Formula & Symmetry & Case & Functional & Remark & Result \\
\hline
Ca4 N1 Pd2 & I4/mmm, No. 139 & (100) slab, thickness t = 9.3 Å & HSE06 hybrid DFT & doubtful: the k-mesh, or the interpolation on it, may be too coarse & electronic DOS in a window of about ±0.2 eV centered on the Fermi energy 0.293 states/eV per atom \\
TaMoS3Se & Cm & Cl substituting for S (site 1 of 3), 1 in 18 & HSE12s & - & electronic DOS in a window of about ±0.4 eV centered on the Fermi energy 0.349 states/eV per atom \\
Ag2 In1 & Pnma, No. 62 & neutral C in an interstitial position, 24 atoms per supercell & r2SCAN meta-GGA & - & maximum change in position of a host atom 0.183 Å \\
hcp Ag & P6₃/mmc, No. 194 & Li on a lattice site, 1 of 36 replaced & r2SCAN meta-GGA & - & electronic DOS in a window of about ±0.4 eV centered on the Fermi energy 0.265 states/eV per atom \\
ordered Mg₀.₈₇₅Zn₀.₁₂₅O & Pmmm, No. 47 & P-for-O substitution (site 1 of 4), 1 of 16 replaced & r2SCAN meta-GGA & - & unit-cell edge length a 3.028 Å; unit cell dimension b 6.142 Å; c-axis length 8.571 Å; mean dopant-site bond length (CN = 6) 2.331 Å; relative change in volume per atom 7.146 % \\
C2 Cr3 & Cmcm, No. 63 & Mo-for-Cr substitution (site 2 of 2), 1 of 18 replaced & r2SCAN meta-GGA & - & energy of substitution 0.11 eV \\
Fe1 Mn1 Rh1 Si1 & F4̄3m, No. 216 & - & DFT (PBEsol) & - & mean atomic volume 11.8 A^3/atom \\
I2 Mg1 S2 Sr2 & I4/mmm, No. 139 & - & DFT (PBEsol) & - & me* 0.41 m₀ \\
ordered W₀.₆Mo₀.₄S₁.₂Se₀.₈ & Cm, No. 8 & atomically thin sheet, 1 monolayer & HISS & - & calculated bandgap 2.17 eV \\
Ba1 Ge3 Pd1 & - & (100)-oriented slab, thickness t ≈ 9 Å & DFT (PBEsol) & - & unit-cell edge length a 4.533 Å; unit cell dimension b 10.27 Å; mean nearest-neighbor separation 2.674 Å; separation of the outermost nuclei along the surface normal 6.951 Å \\
C2 Cr1 O6 Tl1 & R3̄, No. 148 & neutral missing O atom, 30 atoms per supercell & DFT (PBEsol) & - & calculated maximum bandgap in the neighbourhood of the Fermi energy 1.466 eV; calculated highest occupied to lowest unoccupied eigenvalue gap 1.466 eV \\
Al5 Cu3 Ir1 Ru1 & Cm, No. 8 & - & r2SCAN meta-GGA & - & density 7.285 g/cc; mean nearest-neighbor separation 2.483 Å; unit-cell edge length a 11.71 Å; unit cell dimension b 4.076 Å; c-axis length 7.062 Å; conventional unit-cell parameter β 123.2 deg \\